First-principles data

[TASK] Gd7RuI12 (R-3) (remark: doubtful): maximum spin magnetic moment on a single atom = 7.073 μ_B